Crystal  Symmetry  Theory  Volume [Å³/atom]
ZrTiMoCu  F-43m  EAM (force field)  16.7